Simulation summary

When orthorhombic Cu2GeS3 (No. 44) (uniaxial [010] strain of -2.25%) is calculated with r²SCAN (remark: without LO-TO splitting), the highest zone-center phonon frequency is 408 cm⁻¹.
When BaSeBr (Immm) is calculated with GGA-PBEsol, the volume is 35.1 Å³ per atom.
We ran HSE on CsRbPdCuCl6 (I-4m2) and found that its density of states within about 0.4 eV of the Fermi level is 0.214 states/eV per atom and its highest zone-centre vibration of the computed cell is 344.1 cm⁻¹.
We ran r²SCAN on hexagonal WNb5C6 (No. 187) and found that its density of states within about 0.4 eV of the Fermi level is 0.655 states/eV per atom.
We ran optPBE-vdW on monoclinic Ba3CoO6 (No. 12) and found that its density of states within about 0.2 eV of the Fermi level is 0.785 states/eV per atom, its spin polarisation near the Fermi level is -99.06 % and its largest spin moment on one atom is 1.481 μB.
We ran r²SCAN on tetragonal Mn3AsTe4 (No. 121) (remark: not the ground state) and found that its theoretical band gap is 0.00 eV.
We ran PET-MAD-S 1.6 (machine-learned potential) on AgZr4InC2 (P-6m2) and found that its formation energy is -0.71 eV per atom.
We ran PET-OMat-S (machine-learned potential) on SrMgZnGa2 (I-4m2) (at 4 GPa) and found that its lowest optical phonon at the zone centre (negative if imaginary) is 92.89 cm⁻¹.